DFT results

TaW7 [No. 115], Nb(Ta), on 1 of 4 sublattice sites by DFT (r2SCAN) => electronic density of states near the Fermi level (within about 0.4 eV) 0.478 states/eV per atom